| Formula | Symmetry | System | Functional | Result |
|---|---|---|---|---|
| Na2O6Ta3 | #189 | - | r²SCAN+rVV10 | magnetization M 0.00 Bohr magnetons per atom |
| Nb2CAs MAX phase | P63/mmc | - | r²SCAN | magnetization M 0.00 Bohr magnetons per atom |
| LuSbSc | #129 | - | r²SCAN+rVV10 | formation enthalpy -0.93 eV/atom |
| HgPbPd3Tl | #187 | - | r²SCAN | mass per unit volume 12.01 g/cc; energy above the convex hull of competing phases 17 meV atom⁻¹; cohesive energy (E_coh) 3.18 eV/atom; electronic DOS g(EF) 0.54 per eV per atom |
| BiTe3Tl3 | #161 | - | PBEsol, at 300 K with vibrations | V(300 K) from PBEsol including phonons 33.44 Å3/atom |
| Li2PdNbO2 | P-6m2 | - | r²SCAN | mass per unit volume 6.07 g/cc; energy above the convex hull of competing phases 89 meV atom⁻¹; cohesive energy (E_coh) 5.06 eV/atom; electronic DOS g(EF) 0.10 per eV per atom |
| BiCI3O2 | #123 | - | r²SCAN+D4 | volume per atom 32.9 Å3/atom |
| GeLiMg | #216 | wavelength: 300, thickness: 10 | PBEsol, for the best-conducting or the mean polarisation | lowest plasmon energy for the electric field along the most conductive direction or averaged over directions 2.05 eV |
| AlCaLi2 | #225 | - | PBE | magnetization M 0.00 Bohr magnetons per atom |
| IrSiAs | Pmn21 | - | r²SCAN | mass per unit volume 10.03 g/cc; energy above the convex hull of competing phases 88 meV atom⁻¹; cohesive energy (E_coh) 5.40 eV/atom; electronic DOS g(EF) 0.02 per eV per atom |
| Ca2LiSi3 | #69 | - | r²SCAN | solar absorptance αs (flat surface) 59 %; plasmonic figure of merit −ε′/ε″ at 250 nm 0.45; optical reflectivity at a wavelength of 250 nm 51 %; visible light transmittance of a film 10 nm thick 30 % |
| Br2Se2Ta | #12 | - | r²SCAN+rVV10 with independent particles and HSE06's gap | ion-clamped dielectric constant within the independent-particle approximation (IPA) 6.67; polarization-dependent absorption edge shift 1.28 eV; theoretical maximum solar cell efficiency for a film 500 nm thick 21.8 %; α at λ = 589 nm 1.06 per μm |
| TlGaS3 | Cmc21 | - | r²SCAN+rVV10 | magnetization M 0.00 Bohr magnetons per atom |
| C40 TaSi2 | P6222 | - | r²SCAN | current spin polarization P (majority minus minority) 0.0 %; smallest principal value of the plasma frequency tensor 3.34 eV; largest plasma energy ħω_p along any direction 4.20 eV; ρ0λ 19.7 10⁻¹⁶ Ω m²; ρλ figure of merit along the optimum axis 19.5 10⁻¹⁶ Ω m²; resistivity scaling figure of merit ρ0 × λ (worst axis) 20.3 10⁻¹⁶ Ω m² |
| F3Fe2O | #38 | - | r²SCAN+U | computed direct band gap 2.29 eV |
| Cd2Se4Sn | #111 | - | r²SCAN+rVV10 | mass per unit volume 5.44 g/cc; energy above the convex hull of competing phases 27 meV atom⁻¹; cohesive energy (E_coh) 3.00 eV/atom |
| ClFLu2Se2 | #63 | - | rev-vdW-DF2 | formation enthalpy -2.45 eV/atom |
| Al4C4Zr | #164 | - | r²SCAN+rVV10 | current spin polarization P (majority minus minority) 0.0 %; r.m.s. velocity on the Fermi surface 1.86 10⁵ m/s; smallest principal value of the plasma frequency tensor 0.42 eV; ρ0λ 180.6 10⁻¹⁶ Ω m²; ρλ figure of merit along the optimum axis 141.2 10⁻¹⁶ Ω m²; resistivity scaling figure of merit ρ0 × λ (worst axis) 408.7 10⁻¹⁶ Ω m² |
| B2IrV2 | #127 | - | PBEsol | formation enthalpy -0.69 eV/atom |
| BBe3Cr2 | #194 | - | PBEsol | mass per unit volume 4.90 g/cc; electronic DOS g(EF) 0.38 per eV per atom |
| SSiTh | #139 | wavelength: 633, thickness: 10 | r²SCAN+rVV10, from the optical spectrum | free-carrier plasma energy 3.42 eV |
| YCo3O6 | C2/m | - | r²SCAN | formation enthalpy -1.96 eV/atom |
| double perovskite Ba2CdWO6 | Fm-3m | - | HSE06 | computed direct band gap 4.80 eV; mass per unit volume 7.60 g/cc; energy above the convex hull of competing phases -27 meV atom⁻¹ |
| cubic potassium tantalate | - | - | a symmetry test for piezoelectricity | abs(d33) 0.0 pC/N; maximum thickness-extensional electromechanical coupling k_t² 0.0 %; highest longitudinal piezoelectric charge constant 0.0 pC/N; e33,max 0.00 C m⁻²; largest thin-film transverse piezoelectric coefficient e31,f 0.00 C m⁻²; maximum longitudinal piezoelectric voltage coefficient 0 mV m/N |